Computed values

hydroxylated α-Al2O3(1-102), with 4.1 terminal OH and 4.1 bridging OH per nm², recoil ejection of Al(OH) from the surface, COM kick to Al(OH) along the outward normal, 5 Al-O bonds to slab, group's Al at depth 2.26 Å from topmost atom, A_cell = 1.22 nm², T = 0 K / r2SCAN molecular dynamics (remark: not checked against measurements) / estimated kinetic energy of outward center-of-mass motion of escaped Al(OH) for a recoil of 20.88 eV 1.87 eV / estimated kinetic energy of outward center-of-mass motion of escaped Al(OH) for a recoil of 22.17 eV 4.40 eV